First-principles data

Calculations on AgCu3O2 (R-3m) (temperature: 600, bands: hse06, carriers: holes, doping: 19) with strained cells' levels (r2SCAN, without spin-orbit coupling) yield a valence-band deformation potential of 3.1 eV.
With strained cells' levels (r2SCAN, without spin-orbit coupling), we obtain for orthorhombic AgInS₂ (temperature: 600, bands: hse06, carriers: holes, doping: 19) a valence-band deformation potential of 2.8 eV.
Calculations on LiGa₆Si (Imm2) with strained cells' levels (r2SCAN, without spin-orbit coupling) yield a valence-band deformation potential of 1.0 eV.
With strained cells' levels (r2SCAN, without spin-orbit coupling), we obtain for CuAgAsP3 (P21/c) a valence-band deformation potential of 1.7 eV.
With strained cells' levels (r2SCAN, without spin-orbit coupling), we obtain for NaBaHgBi (F4̄3m) (temperature: 300, bands: hse06, carriers: holes, doping: 19) a valence-band deformation potential of 1.0 eV.
Calculations on Ba₂Cu₂O₅ (Pna2₁) with strained cells' levels (r2SCAN, without spin-orbit coupling) yield a valence-band deformation potential of 0.6 eV.
Calculations on Ga₂Te₅ (P4/nnc) (temperature: 600, bands: hse06, carriers: holes, doping: 19) with strained cells' levels (r2SCAN, without spin-orbit coupling) yield a valence-band deformation potential of 2.4 eV.
Calculations on Cu3TaTe3Se (R3m) (temperature: 600, bands: hse06, carriers: holes, doping: 19) with strained cells' levels (r2SCAN, without spin-orbit coupling) yield a valence-band deformation potential of 1.2 eV.
With strained cells' levels (r2SCAN, without spin-orbit coupling), we obtain for K3AuO (Pm-3m) (temperature: 900, bands: hse06, carriers: holes, doping: 19) a valence-band deformation potential of 2.1 eV.
With strained cells' levels (r2SCAN, without spin-orbit coupling), we obtain for Zn2Sb3As (P21/c) (temperature: 600, bands: hse06, carriers: holes, doping: 19) a valence-band deformation potential of 2.6 eV.
With strained cells' levels (r2SCAN, without spin-orbit coupling), we obtain for Ca₄SbBr₅ (Cmmm) (temperature: 300, bands: hse06, carriers: holes, doping: 19) a valence-band deformation potential of 1.4 eV.
Calculations on In₃SbTe₃ (Cm) (temperature: 600, bands: hse06, carriers: holes, doping: 19) with strained cells' levels (r2SCAN, without spin-orbit coupling) yield a valence-band deformation potential of 2.0 eV.
With strained cells' levels (r2SCAN, without spin-orbit coupling), we obtain for Cu₃Au₃Nb₂Se₈ (P222) a valence-band deformation potential of 1.0 eV.
Calculations on rhombohedral LaWN₃ (temperature: 600, bands: hse06, carriers: holes, doping: 19) with strained cells' levels (r2SCAN, without spin-orbit coupling) yield a valence-band deformation potential of 1.2 eV.
With strained cells' levels (r2SCAN, without spin-orbit coupling), we obtain for Cd₄Sb₃As (P2₁) (temperature: 600, bands: hse06, carriers: holes, doping: 19) a valence-band deformation potential of 1.8 eV.
Calculations on CsIr₅S₈ (C2/m) (temperature: 600, bands: hse06, carriers: holes, doping: 19) with strained cells' levels (r2SCAN, without spin-orbit coupling) yield a valence-band deformation potential of 1.1 eV.
With strained cells' levels (r2SCAN, without spin-orbit coupling), we obtain for BaCu₂SiTe₄ (Cc) (temperature: 600, bands: hse06, carriers: holes, doping: 19) a valence-band deformation potential of 1.4 eV.
With strained cells' levels (r2SCAN, without spin-orbit coupling), we obtain for ZrI₂ (P6₃/mmc) (temperature: 900, bands: hse06, carriers: holes, doping: 19) a valence-band deformation potential of 0.5 eV.
Calculations on Pb₄MgSe₅ (C2/m) (temperature: 600, bands: hse06, carriers: holes, doping: 19) with strained cells' levels (r2SCAN, without spin-orbit coupling) yield a valence-band deformation potential of 3.2 eV.
Calculations on Hg2CdZnS4 (I-42m) (temperature: 600, bands: hse06, carriers: holes, doping: 19) with strained cells' levels (r2SCAN, without spin-orbit coupling) yield a valence-band deformation potential of 2.5 eV.
With strained cells' levels (r2SCAN, without spin-orbit coupling), we obtain for BaGe₂P₂ (P4₂mc) (temperature: 300, bands: hse06, carriers: holes, doping: 19) a valence-band deformation potential of 0.7 eV.
With strained cells' levels (r2SCAN, without spin-orbit coupling), we obtain for CuHg2AlTe4 (Pmn21) a valence-band deformation potential of 2.3 eV.
With strained cells' levels (r2SCAN, without spin-orbit coupling), we obtain for Bi₂GeTe₄ (R3̄m) (temperature: 600, bands: hse06, carriers: holes, doping: 19) a valence-band deformation potential of 4.7 eV.
Calculations on FeSi-type OsSi (P213) (temperature: 600, bands: hse06, carriers: holes, doping: 19) with strained cells' levels (r2SCAN, without spin-orbit coupling) yield a valence-band deformation potential of 2.2 eV.